Simulation summary

With GGA-PBEsol, we obtain for rhombohedral ordered ZrPtGe0.5Si0.5 (space group R3m) a hole mass (harmonic mean over directions) of 0.454 m_e. With GGA-PBE, we obtain for tetragonal ordered SrHf0.5Zr0.5O3 (space group I4/m) (remark: doubtful) a hole mass (harmonic mean over directions) of 2.361 m_e. Calculations on tetragonal ordered Sn0.5Ge0.5O2 (space group I-4m2) with GGA-PBEsol (remark: doubtful) yield a hole mass (harmonic mean over directions) of 2.921 m_e. Calculations on a 2D sheet of tetragonal S2 Si1 (space group P42/nmc) (2 layers) with r2SCAN+D3(BJ) (remark: doubtful) yield a hole mass (harmonic mean over directions) of 0.626 m_e. Calculations on monoclinic ordered Ta0.5Nb2.5N5 (space group Cm) with GGA-PBE yield a hole mass (harmonic mean over directions) of 0.554 m_e. With GGA-PBE, we obtain for monoclinic ordered NaCl0.6I0.4 (space group C2/m) (remark: doubtful) a hole mass (harmonic mean over directions) of 1.130 m_e. With r²SCAN, we obtain for cubic ordered Zr0.75Ti0.25PdSn (space group P-43m) a hole mass (harmonic mean over directions) of 0.616 m_e and an energy of mixing from TiPdSn and ZrPdSn in the F-43m structure of 9.439 meV/atom. Calculations on rhombohedral ordered K0.5Na0.5SbO3 (space group R3) with GGA-PBEsol (remark: doubtful) yield a hole mass (harmonic mean over directions) of 4.279 m_e. Calculations on orthorhombic ordered AlAs0.5Sb0.5 (space group Pmn21) with PW91 (remark: doubtful) yield a hole mass (harmonic mean over directions) of 0.345 m_e. With AM05, we obtain for rhombohedral ordered Na0.5Li0.5TaO3 (space group R3) a hole mass (harmonic mean over directions) of 2.490 m_e. Calculations on rhombohedral ordered In0.2Ga0.4Al0.4As (space group R3m) with GGA-PBE (remark: doubtful: the gap is so narrow that the bands may be inverted) yield a hole mass (harmonic mean over directions) of 0.093 m_e. With GGA-PBEsol, we obtain for monoclinic ordered TlGaSe0.5Te0.25S1.25 (space group Pm) a hole mass (harmonic mean over directions) of 0.482 m_e.